Simulation summary

r²SCAN + Boltzmann transport with a constant mean free path run on Ca₄Ni₄Ge₃ (space group Cmcm), r2SCAN-optimized geometry with lattice parameters a < b < c (remark: this method missed its lab check; so anisotropic that a polycrystal's value can lie far from the mean) finished: 1/(e·abs(mean RH)) at 295 K = 1.00 ×10²² cm⁻³, Hall mobility at 295 K divided by the mean free path in nm = 2.89 cm2/V·s
scalar-relativistic ωB97M-V run on isolated neutral F–Sr atom pair, lowest state identified, atoms colliding head-on, vs. initial relative kinetic energy (remark: not checked against measurements) finished: distance of closest approach at 1 eV = 1.488 angstrom, distance of closest approach at 3 eV = 1.433 angstrom, distance of closest approach at 10 eV = 1.299 angstrom, distance of closest approach at 30 eV = 1.102 angstrom, distance of closest approach at 100 eV = 0.866 angstrom, distance of closest approach at 300 eV = 0.662 angstrom
scalar-relativistic r²SCAN run on neutral gas-phase Lu atom, lowest-lying state identified in unrestricted calculations finished: net number of unpaired spins = 1, highest occupied orbital energy = -2.62 eV
LAK on r²SCAN geometries run on low-density amorphous InGaZnO₄ (5.53 g/cm³), O atom (bonded to 2 In and 1 Zn; to 3 In without the defect; 2.53 Å from the defect) at interstitial H (charge +1; as a hydroxyl; nearest metals Zn at 2.5 Å, In at 2.6 Å, In at 2.6 Å, In at 2.7 Å and Ga at 2.9 Å) (remark: such values missed their lab check; a learned potential made the glass) finished: ¹⁷O quadrupolar coupling constant C_Q = 3.63 MHz
ωB97X-D3(BJ) run on transition state of the gas-phase reaction HfCpCl3 + Si(NH2)4 → Hf(NH2)Cl3 + Si(NH2)3(cyclo[CHCHCHCHCH]), singlet path, step 1 of 2; second reactant: a molecular model of an amino group; surface modeled: silicon nitride (remark: another of the model's groups binds in the highest saddle, which may lie too low) finished: hafnium–carbon distance for the bond that the reaction cleaves = 2.51 angstrom, MBO(Hf–C) for the bond broken during the reaction = 0.61, silicon–nitrogen distance for the bond that the reaction cleaves = 1.88 angstrom, MBO(Si–N) for the bond broken during the reaction = 0.89, r(Hf–N) for the bond made in the reaction = 2.24 angstrom, MBO(Hf–N) for the bond formed during the reaction = 0.63
ωB97M-V/SMD//B3LYP-D4 run on aqueous cleavage of the Ge-Si bond of GeH-Si at a corner of a ten-atom cage cut from silicon and capped with H, as on a (111) face, with Si elsewhere (a cluster model of SiGe) by OH⁻, reactants plus 3 explicit H2O, etchant conc. 1 M, direct non-adduct route (remark: this method missed its lab check; ωB97M-V's barriers for Ge and SiGe are far above those from measured etch rates) finished: ΔE‡_elec(gas) contribution to ΔG‡ (25 °C) = -4.3 kJ/mol, continuum solvation contribution to the Gibbs energy of activation at 25 °C = 85.1 kJ/mol, ZPE part of the Gibbs barrier (25 °C) = -5.9 kJ/mol, ΔH‡_thermal (25 °C, excl. ZPE) = 0.2 kJ/mol, entropy term (-TΔS) of the free energy barrier at 25 °C = 53.2 kJ/mol
GGA-PBEsol run on WAlB MAB phase (remark: not checked against measurements) finished: ballistic conductance per unit area across the (111) plane = 0.394 ×10¹⁵ S/m², orientation-averaged ballistic conductance per unit area = 0.342 ×10¹⁵ S/m²
r²SCAN-D4/SMD//B3LYP-D4 with no outer waters run on aqueous complexation reaction Co(C₂H₃O₂)(H₂O)₅⁺ + C₂H₃O₂⁻ = Co(C₂H₃O₂)₂(H₂O)₄⁰ + H₂O, ligand, in any protonation state: acetate (remark: the same calculation in ωB97M-V/SMD missed its lab check; the method's mean absolute error on like measurements is 8.8 log units) finished: base-10 logarithm of the binding constant K at 25 °C = 5.9
r²SCAN+rVV10 run on antipolar orthorhombic (Pbca) HfO₂ doped with 3.12 cat.% Sr, charge-compensated by oxygen vacancies on 1.56% of the O sites, +1% biaxial strain relative to the polar phase's (111) plane, lowest-energy orientation for this phase, one Hf₃₁SrO₆₃ SQS cell (remark: not checked against measurements) finished: energy above the polar Pca2_1 film = -14.2 meV per formula unit
HISS run on V_O defect in the interface region of a-HfO₂ on a-InGa₃Zn₂O₈, 5.0 Å deep in the a-InGa₃Zn₂O₈ layer measured from interface 1, bonded to 2 Ga and 1 Zn (remark: one site in one model; shallow levels aren't counted; includes a wider rearrangement of the stack; a lower structure may be missing) finished: stable defect charge from VBM to CBM of amorphous InGa₃Zn₂O₈ = 2 e
RPBE//rev-vdW-DF2 run on SiHF₃ on Rh(211) (remark: the same calculation in rev-vdW-DF2 missed its lab check; some starts fell apart, so it may be short-lived) finished: ΔE_ads (negative for stable adsorption) = 0.14 eV, formation energy w.r.t. HF(g) + SiH₄(g) + H₂(g) = -3.38 eV
LDA run on Al-doped monoclinic Hf₀.₅Zr₀.₅O₂ (P21/c) with Al on 6.25% of cation sites and charge-compensating vacancies on 1.56% of O sites, -3% biaxial strain relative to the polar phase's (001) plane, lowest-energy orientation for this phase, one Hf₁₅Zr₁₅Al₂O₆₃ SQS cell (remark: not checked against measurements) finished: average clamped static dielectric constant = 17.6, clamped out-of-plane static dielectric constant with the long axis normal to the film and the 2-fold axis in-plane = 15.1, ε∞ (mean) = 5.09, smallest principal component of the clamped static dielectric tensor = 14.7, intermediate principal static κ at fixed strain = 18.1, largest principal static dielectric constant at fixed strain = 20.0
r²SCAN+rVV10 run on p(2×2)-O/Ir(111) (0.25 ML, fcc hollow), C atom (bonded to 3 H and Si; one of 3 alike) of intact adsorbed SiMe3Cl, adsorption density 0.98 nm⁻² (remark: at best metastable, as a reacted form is lower) finished: length of the C–H bond = 1.09 angstrom, length of the C–Si bond = 1.85 angstrom, perpendicular height above the outermost heavy atom of the adsorbate-free substrate = 2.8 angstrom
ωB97M-V/C-PCM//B3LYP-D4 run on [SiH₂(BH₃)(SiH₂OH)]⁻ + H₂O₂ → [SiH₂(BH₃)(OSiH₂OH)]⁻ + H₂O (in water), undissociated solutes at 1 mol L⁻¹ in pure water, no explicit solvent molecules (remark: checked against only a few measurements) finished: ΔG_rxn at 25 °C = -536.7 kJ/mol
PBEsol on r²SCAN+rVV10 geometries run on a free-standing (011) film of 8 cation layers cut from polar orthorhombic (Pca21) Hf0.5Zr0.5O2, polar axis c, Hf and Zr in alternate planes, at -1.5% biaxial strain, with 1 × (OH⁻ added on the positive face and H⁺ added on the negative face) per 36 Å² cell (remark: not checked against measurements; rough, as the bare film leaves this phase) finished: H₂O adsorption energy per pair of charges placed on the faces, relative to the clean slab (negative if exothermic) = -0.730 eV
PBEsol on HSE06 geometries run on SiO₂ on the polar planes of SiC (4H polytype, model 4), C dangling bond (backed by three C, a C on a Si site of the top layer) (charge +1; 1.2 Å into the 4H-SiC from the interface at the Si face (0001) of 4H-SiC; nearest its centre are C at 0.0 Å, C at 1.5 Å and C at 1.5 Å) in a stack (remark: atoms' shifts narrowly missed their lab check; one small model of the interface) finished: initial-state shift in the 1s binding energy of one carbon atom caused by the defect centered 0.0 Å away = 1.95 eV, mean initial-state C 1s core-electron binding energy shift (ΔCEBE) induced by the defect on 3 atoms lying 1.5 Å from its centre = 1.00 eV, mean initial-state Si 2p core-electron binding energy shift (ΔCEBE) induced by the defect on 2 atoms lying 2.7 Å from its centre = 0.81 eV, initial-state shift in the 2p binding energy of one silicon atom caused by the defect centered 2.8 Å away = 0.80 eV, initial-state shift in the 1s binding energy of one carbon atom caused by the defect centered 2.8 Å away = 0.57 eV, mean initial-state Si 2p core-electron binding energy shift (ΔCEBE) induced by the defect on 4 atoms lying 3.0 Å from its centre = 0.58 eV